Computed values

Calculations on a neutral native O interstitial (O(i)) in SnGeSi2O8 [Cmm2] (24-atom cell) with DFT-PBEsol yield a greatest distance moved by any host atom of 0.622 angstrom.

With PBE+D3(BJ), we obtain for the neutral H interstitial (H(i)) in Se [P3121] (27-atom cell) a greatest distance moved by any host atom of 0.391 angstrom.

With DFT (LDA), we obtain for a neutral native B interstitial (B(i)) in VBC [P-6m2] (36-atom cell) a greatest distance moved by any host atom of 0.709 angstrom.

Calculations on a neutral H interstitial in rock-salt LiCl [Fm-3m] (32-atom cell) with DFT-PBEsol yield a greatest distance moved by any host atom of 0.145 angstrom.

Calculations on a neutral native O interstitial (O(i)) in rutile GeO2 (24-atom cell) with DFT-r2SCAN yield a greatest distance moved by any host atom of 0.800 angstrom.

Calculations on a neutral native Te interstitial (Te(i)) in Ga4TeSeS2 [P3m1] (32-atom cell) with PBE+D3(BJ) yield a greatest distance moved by any host atom of 1.496 angstrom.

With DFT-r2SCAN, we obtain for a neutral Si vacancy (site 1 of 4) in Sn2Si4C5Ge [P3m1] (36-atom cell) a greatest distance moved by any host atom of 0.380 angstrom.

With DFT-PBE, we obtain for a neutral native Ti interstitial (Ti(i)) in TiSiO4 [I-4m2] (under -1.5% of biaxial strain in the (001) plane (on the ordered crystal's own axes), 24-atom cell) a greatest distance moved by any host atom of 0.541 angstrom.

Calculations on a neutral B interstitial in La5Bi3 [P63/mcm] (32-atom cell) with DFT-PBE yield a greatest distance moved by any host atom of 0.213 angstrom.

With PBE+D3(BJ), we obtain for a neutral native S interstitial (S(i)) in Ga2SeS [P-3m1] (32-atom cell) a greatest distance moved by any host atom of 0.859 angstrom.

Calculations on a neutral native Ga interstitial (Ga(i)) in GaAl6PAs6 [Imm2] (28-atom cell) with DFT-PBE yield a greatest distance moved by any host atom of 1.703 angstrom.

Calculations on the neutral B interstitial (B(i)) in beta-V2N (27-atom cell) with DFT-PBEsol yield a greatest distance moved by any host atom of 0.108 angstrom.